Computed values

With r2SCAN with hybrid band edges, we obtain for amorphous Hf0.7B0.3O1.85 in contact with monolayer MoS2 (remark: a learned potential made the glass; this method failed its lab check) an electron tunneling barrier of 2.389 eV and a hole tunneling barrier of 2.337 eV.
Calculations on P63/mmc NiAs(10-10) on Pm-3m TbZn(110) with r2SCAN+rVV10 yield a work of separation of 3.17 J m-2, a shortest interatomic distance across the interface of 2.56 Å and a contact potential difference of 1.37 eV.
With r2SCAN, we obtain for amorphous HfO2 covered by crystalline Hf3ZrN4 (remark: a learned potential made the glass; this method failed its lab check) a gate electrode EWF of 3.308 eV.
With r2SCAN+rVV10, we obtain for CaBr2(010) grown on Ba3SiO5(110) a work of separation of 0.94 J m-2, a shortest interatomic distance across the interface of 2.11 Å and a potential step due to the interface dipole of 2.64 eV.
With r2SCAN with HSE06 band edges, we obtain for CoSi2/Si(111), with interfacial Ti (remark: this method failed its lab check) an Ec − EF at the interface of 0.42 eV and an EF − Ev at the interface of 0.70 eV.
Calculations on a ScAlN2(010) [wurtzite (10-10)]/KI(100) stack with r2SCAN+rVV10 with HSE06 band edges yield a valence band offset of ScAlN2 with respect to KI of 1.79 eV and a conduction band offset of ScAlN2 with respect to KI of 1.29 eV.
Calculations on AgNbO3/PbTiO3, coherently strained to (001)-oriented AgNbO3 with a dielectric-dependent hybrid + spin-orbit coupling yield a valence band offset of AgNbO3 with respect to PbTiO3 of -0.256 eV, a theoretical energy gap of AgNbO3 of 2.263 eV and a theoretical energy gap of PbTiO3 of 2.460 eV.
With r2SCAN+rVV10 with HSE06 band edges, we obtain for a Si(100)/Ba2In2O5(100) stack a valence band offset of Si with respect to Ba2In2O5 of 1.39 eV and a conduction band offset of Si with respect to Ba2In2O5 of 0.32 eV.
Calculations on Au(001) on LaScO3(001) (orthorhombic perovskite structure) with r2SCAN+rVV10 (remark: this method failed a lab check: a work of adhesion's change between two substrates) yield a work of separation of 0.96 J m-2, a work of adhesion Wad (at most 2γ_metal) of 0.96 J m-2 and a contact angle (CA) of 108 °.
Calculations on CdTe0.9375S0.0625/Mg0.8125Cd0.1875Te, coherently strained to (001)-oriented CdTe with HSE06 + spin-orbit coupling yield a conduction band offset of Mg0.8125Cd0.1875Te with respect to CdTe0.9375S0.0625 of 0.857 eV, a valence band offset of CdTe0.9375S0.0625 with respect to Mg0.8125Cd0.1875Te of 0.514 eV, a theoretical energy gap of CdTe0.9375S0.0625 of 1.172 eV and a theoretical energy gap of Mg0.8125Cd0.1875Te of 2.543 eV.
With r2SCAN, we obtain for Si→Ga substitution at the NiSi(100)/Si(111) junction interface (1.3 x 10^14 cm^-2) (remark: the contact is strongly strained; an idealized interface; this method failed its lab check) a ΔE vs. main interface site (Si site, Si interior) of 0.95 eV, a relative energy ΔE (Si site, Si atomic layer 6, main interface site = 0) of 0.73 eV, a substitutional impurity energy in the third atomic plane of silicon, referenced to the principal interface site of 0.38 eV, a relative energy (Si site in the 2nd Si atomic layer vs. main interface site) of 0.00 eV, a substitutional impurity energy in the first atomic plane of silicon, referenced to the principal interfacial site of 0.15 eV and an E(Si site, 2nd NiSi atomic layer) − E(main interface site) of 0.02 eV.
Calculations on TbAs(100) grown on Ti2AlN(0001) with r2SCAN+rVV10 yield a work of separation of 2.60 J m-2, a shortest interatomic distance across the interface of 2.56 Å and a contact potential difference of -0.90 eV.
Calculations on Pt5Ga3/AlN(0001) with r2SCAN yield an interfacial energy of 1.57 J m-2.
With r2SCAN, we obtain for amorphous Al2O3 covered by Sb3Ta (remark: a learned potential made the glass) a vacuum WF of the gate electrode with the dielectric removed of 4.486 eV and an unrelaxed W_sep of 0.208 J m-2.
With r2SCAN+rVV10, we obtain for the CuAu(101)/zircon-structured HfSiO4(100) interface an interface distance d_int of 2.06 Å.
Calculations on Pmc21 InGaN2(010) [wurtzite (10-10)] on Cmc21 Si2N2O(110) with r2SCAN+rVV10 with HSE06 band edges yield a valence band offset of InGaN2 with respect to Si2N2O of 1.44 eV and a conduction band offset of InGaN2 with respect to Si2N2O of -3.62 eV.
Calculations on Fm-3m RbI(100) on P-4m2 Ga2AsP(100) [zincblende (110)] with r2SCAN+rVV10 yield a work of separation of 0.23 J m-2, a shortest interatomic distance across the interface of 2.76 Å and a potential step due to the interface dipole of -0.79 eV.
With HSE06 + spin-orbit coupling, we obtain for MgTe0.5625S0.4375/GaSb, coherently strained to (110)-oriented GaSb (remark: this method failed a lab check: barrier for electrons) a conduction band offset of GaSb with respect to MgTe0.5625S0.4375 of -0.454 eV.
With HSE06 + spin-orbit coupling, we obtain for Zn0.875Mg0.125O/Zn0.625Mg0.375O, coherently strained to (0001)-oriented ZnO (remark: this method failed a lab check: barrier for holes) a valence band offset of Zn0.875Mg0.125O with respect to Zn0.625Mg0.375O of 0.223 eV.
Calculations on I-43d Cu15Si4(100) on I4/mmm Ba2SnO4(001) with r2SCAN+rVV10 (remark: this method failed a lab check: work of separation) yield a work of separation of 1.32 J m-2.
Calculations on PbHfO3/LaSc0.25Lu0.75O3 on La0.5Y0.5In0.75Lu0.25O3(001) with a dielectric-dependent hybrid + spin-orbit coupling (remark: this method failed a lab check: barrier for electrons) yield a conduction band offset of LaSc0.25Lu0.75O3 with respect to PbHfO3 of 2.376 eV.
With r2SCAN+rVV10, we obtain for Ag(111) on MoO3(100) (molybdite structure) an interface distance d_int of 2.11 Å.
Calculations on the Cu(001)/B-terminated aluminium diboride-structured TaB2(0001) interface with r2SCAN+rVV10 yield a work of separation of 3.34 J m-2, a work of adhesion Wad (at most 2γ_metal) of 3.34 J m-2, a contact angle (CA) of 49 ° and an interface distance d_int of 1.89 Å.
With r2SCAN+rVV10, we obtain for a MoSTe/WSi2N4 van der Waals heterostructure an adhesion energy of 19.31 meV/Å^2, a vertical distance between the layers of 3.646 Å and an interface dipole barrier of 0.131 eV.
Calculations on Pnma Sb2S3(100) on I-4 Hg2GeSe4(001) with r2SCAN+rVV10 yield a work of separation of 0.29 J m-2, a shortest interatomic distance across the interface of 2.78 Å and a potential step due to the interface dipole of -0.26 eV.
Calculations on LaScO3/BiLuO3, coherently strained to (001)-oriented BiLuO3 with a dielectric-dependent hybrid + spin-orbit coupling (remark: this method failed a lab check: barrier for electrons) yield a conduction band offset of BiLuO3 with respect to LaScO3 of -1.551 eV.
Calculations on a Gd3GaO6(110)/BiOF(001) stack with r2SCAN+rVV10 with HSE06 band edges (remark: 4f levels left out) yield a valence band offset of Gd3GaO6 with respect to BiOF of 0.71 eV.
With r2SCAN+rVV10, we obtain for I4/mmm TaNi2(001) on R-3m LaCuO2(01-12) a shortest interatomic distance across the interface of 1.85 Å and a potential step due to the interface dipole of 1.83 eV.
With r2SCAN+rVV10, we obtain for an AlSb(110)/InP(110) stack a valence band offset of AlSb with respect to InP of 0.75 eV.
Calculations on PtIn2/InGaP2(110) with r2SCAN yield an interfacial energy of 0.81 J m-2.
With r2SCAN with HSE06 band edges, we obtain for TiB2/Cd2SeTe(001) (remark: this method failed a lab check: a barrier's change between two contacts on one III–V crystal; this method failed a lab check: a barrier's change between two nitrides or other such compounds on Si or Ge) an Ec − EF at the interface of -0.44 eV and an EF − Ev at the interface of 1.54 eV.
Calculations on Ge0.3125Si0.6875/Ge0.15625Si0.84375, coherently strained to (001)-oriented Si0.5Ge0.5 with HSE06 + spin-orbit coupling yield a conduction band offset of Ge0.15625Si0.84375 with respect to Ge0.3125Si0.6875 of -0.125 eV, a valence band offset of Ge0.3125Si0.6875 with respect to Ge0.15625Si0.84375 of 0.081 eV, a theoretical energy gap of Ge0.3125Si0.6875 of 0.893 eV and a theoretical energy gap of Ge0.15625Si0.84375 of 0.849 eV.